crystal & symmetry & case & method & remark & surface energy [J/m²] \\
\hline
Ga4 Ge2 In3 & P-62m & (10-10)-oriented surface, 12.5 Å thin film & DFT-r2SCAN & - & 0.5 \\
Au4 Pt1 Y5 & P4/mmm & (101)-oriented surface, 10.4 Å thin film & MACE-MPA-0 (machine-learned potential) & - & 1.0 \\
Cu2 Mo1 Pt3 & P4/mmm & (110)-oriented surface, 11.7 Å thin film & DFT-r2SCAN & - & 2.3 \\
Zr5In3 & Fmmm & (110) surface, 12.7 Å film & r2SCAN+rVV10 & doubtful: it includes the strain energy of another functional's geometry & 1.6 \\
Ir3 Sn2 Ti2 & R3m & (11-20)-oriented surface, 6.6 Å thin film & optB88-vdW & doubtful: it includes the strain energy of another functional's geometry & 1.4 \\
AgCu7 & P4/mmm & (110) surface, 9.2 Å film & DFT-PBEsol & - & 1.6 \\
Ir5 Mo1 V4 & P4/mmm & (101)-oriented surface, 8.1 Å thin film & DFT-r2SCAN & - & 3.0 \\
Rh3 Ti2 & I4/mmm & (001)-oriented surface, 22.4 Å thin film & r2SCAN+rVV10 & doubtful: it includes the strain energy of another functional's geometry & 2.0 \\